Simulation summary

When Cu2 Si2 Sr1 (space group I4/mmm) (at p = 16 GPa) is calculated with v2-sregTM, the density of states N(E) averaged over approximately E$_F$ ± 0.2 eV is 0.297 states/eV per atom.
We ran DFT-PBEsol on H4 Mn1 N1 P3 S6 (space group R3) and found that its lowest zone-centre optic mode frequency (negative when imaginary) is 86.83 1/cm.